{"compound": "near-interfacial V_O in an amorphous La2O3/HfO2 bilayer, both layers amorphous", "system": "at a depth of 3.5 Å in amorphous La2O3 from interface 1, 4-fold coordinated by La", "method": "HISS", "remark": "one site in one model; the glass itself may hold the carrier; the defect moves or rebonds away from this site; includes a wider rearrangement of the stack; not converged with the cell's size; a lower structure may be missing; the same calculation in HSE06 missed its lab check", "transition level above valence band of amorphous La2O3 (+2/0) [eV]": 4.68}
{"compound": "near-interfacial O_i defect in an a-La2O3/a-SiO2 stack", "system": "d = 2.7 Å from interface 1 (a-La2O3 side), La_2O_1 neighbour shell at q = 0, La_3Si_1 at q = -2", "method": "r²SCAN", "remark": "one site in one model; a metastable level in HSE06; includes a wider rearrangement of the stack; the defect moves or rebonds away from this site; not converged with the cell's size; the same calculation in HSE06 missed its lab check", "transition level above valence band of amorphous La2O3 (-1/-2) [eV]": 0.49}